compound & symmetry & functional & result \\
\hline
CsPaPuO6 & Imma & HSE & calculated minimum vertical gap between the valence and conduction bands 2.33 eV \\
Bi₂OF₄ & C2/c, no. 15 & HSE & calculated minimum vertical gap between the valence and conduction bands 5.81 eV; calculated Eg (with SOC) 4.96 eV; calculated smallest direct gap including spin–orbit coupling (SOC) 5.01 eV \\
BaU2S5 & P21/c & HSE & calculated minimum vertical gap between the valence and conduction bands 1.82 eV \\
PdFeCa₂O₆ & P2₁/c, no. 14 & HSE & calculated minimum vertical gap between the valence and conduction bands 0.62 eV \\
V₃P₄O₁₆ & P2₁/c, no. 14 & HSE & calculated minimum vertical gap between the valence and conduction bands 2.69 eV \\
MgAs2O6 & P63/mcm & r²SCAN & calculated minimum vertical gap between the valence and conduction bands 4.21 eV \\
CaAl12O19 & P63/mmc & HSE & calculated minimum vertical gap between the valence and conduction bands 6.39 eV; calculated Eg (with SOC) 6.39 eV \\
Ba3Zn3(TeO6)(PO4)2 & P321 & HSE & calculated minimum vertical gap between the valence and conduction bands 5.08 eV; calculated Eg (with SOC) 5.00 eV; calculated smallest direct gap including spin–orbit coupling (SOC) 5.07 eV \\